First-principles data

r2SCAN+U gives Mg₃Fe₂Si₃O₁₂ (Ia-3d) a mean Bader basin volume (Mg) of 5.1 Å³, a mean Bader basin volume (Fe) of 7.1 Å³, a mean Bader basin volume (Si) of 2.8 Å³ and a mean Bader basin volume (O) of 13.4 Å³.